Simulation summary

When hexagonal W₂Se₃Te [P-6m2] is calculated with HSE06, the theoretical widest band gap in the vicinity of the Fermi level is 1.293 eV and the theoretical gap between the highest occupied and lowest unoccupied levels is 1.293 eV.